Calculated properties

orthorhombic TiAlNb<sub>5</sub>Ru<sub>7</sub> (Amm2), uniaxial strain ∥ [010]: +1% by DFT-PBE (remark: doubtful: the average over energy may be far from the value at the Fermi level itself, and can even change the other way) -> density of states within about 0.4 eV of the Fermi energy 0.753 states/eV per atom